Calculated properties

1. DyNiAl4 [No. 63]: r2SCAN meta-GGA resistivity × MFP, worst axis 32.7 ×10⁻¹⁶ Ω m²
2. La5Te6 [C2/m]: r2SCAN+rVV10 resistivity × MFP, worst axis 30.2 ×10⁻¹⁶ Ω m²
3. Ca4Zn3Ga [No. 166]: r2SCAN meta-GGA resistivity × MFP, worst axis 11.4 ×10⁻¹⁶ Ω m²
4. Sr4Pd2Bi5 [No. 10]: r2SCAN+rVV10 resistivity × MFP, worst axis 46.4 ×10⁻¹⁶ Ω m²